Simulation summary

[r2SCAN+rVV10] HF-covered Ge(110):H (one H atop each top-layer Ge atom, 0.7 adsorbed HF per nm²), A = 1.36 nm² per surface cell (remark: a rebuilt layer, which a real surface needn't reach; from a provisional projection): ICOHP(F-Ge), mean for added F bonded to 1 Ge = -6.60 eV, mean ICOBI per F–Ge bond, added F with 1 Ge neighbors = 0.63